First-principles data

(Sc, F)-codoped Hf0.5Zr0.5O2 in the antipolar Pbca structure (6.25% cation and 3.12% anion substitution, respectively), stress-free, one quasi-random Hf15Zr15Sc2O62F2 cell by DFT-PBEsol (remark: not checked against measurements) => calculated band gap (counting any defect levels) 3.95 eV
ZrO2:Ba (Pca2₁, 3.12% cation-site substitution, 1.56% of O sites vacant for charge balance), clamped to the polar phase's (001) plane at -1% biaxial strain, in its own lowest orientation, one quasi-random Zr31BaO63 cell by HSE06 on r2SCAN+rVV10 geometries (remark: not checked against measurements) => calculated band gap (counting any defect levels) 5.34 eV
wurtzite-structure AlN containing 12.5 at.% calcium and 12.5 at.% germanium relative to total cations, stress-free, one quasi-random Al36Ca6Ge6N48 cell by DFT-HSE06 (remark: this method missed its lab check) => calculated band gap (counting any defect levels) 3.09 eV
Ca+Ge co-substituted AlN in the zinc blende structure (cation site fractions: Ca 8.33%, Ge 8.33%), stress-free, one quasi-random Al40Ca4Ge4N48 cell by r2SCAN+rVV10 (remark: the same calculation in HSE06 missed its lab check) => calculated band gap (counting any defect levels) 2.72 eV
1L MoSSe (S-Mo-Se, S side down) on 1L MoSe2 in the AbA BcB configuration, sites lettered from the bottom, anions in capitals, strained to a common lattice by DFT (LDA) (remark: not checked against measurements) => calculated band gap 0.83 eV
Si-doped t-Hf0.5Zr0.5O2 (P42/nmc, 6.25% Si on cation sites), stress-free, one quasi-random Hf15Zr15Si2O64 cell by DFT-r2SCAN (remark: not checked against measurements; the tetragonal cell is distorted, and is tetragonal only on average) => calculated band gap (counting any defect levels) 4.68 eV
monoclinic (P21/c) Hf0.5Zr0.5O2 with Zn on 3.12% of the cation sites and compensating vacancies on 1.56% of the O sites, clamped to the polar phase's (001) plane at -2% biaxial strain, in its own lowest orientation, one quasi-random Zr16Hf15ZnO63 cell by DFT (LDA) (remark: not checked against measurements) => calculated band gap (counting any defect levels) 3.65 eV
Ce-substituted Pca2₁ Hf0.5Zr0.5O2, 6.25% of cation sites, clamped to the polar phase's (111) plane at +1% biaxial strain, in its own lowest orientation, one quasi-random Hf15Zr15Ce2O64 cell by r2SCAN+rVV10 (remark: not checked against measurements) => calculated band gap (counting any defect levels) 2.33 eV